Simulation summary

With DD-PBE0, we obtain for an O vacancy holding two H in amorphous InGaZnO4 of low density (4.75 g/cm³) (remark: a learned potential made the glass; not checked against measurements) a standard deviation of the (+2/0) charge transition level over sites of 0.26 eV and a SD of the (+2/0) CTL over sites, with any downhill hop taken in both charge states of 0.20 eV. Calculations on oxygen vacancy in 2:1:1 amorphous In-Ga-Zn oxide (In:Ga:Zn cation ratio) with HSE06 (remark: a learned potential made the glass; not checked against measurements; the RPA puts such levels lower in energy; some of its traps are shallow in r2SCAN, and may ionise in a larger cell) yield a standard deviation of the (+2/0) charge transition level over sites of 0.35 eV, a SD of the (+2/0) CTL over sites, with any downhill hop taken in both charge states of 0.32 eV and a σ of ε(+2/0) over sites, both charges on the same site of 0.30 eV.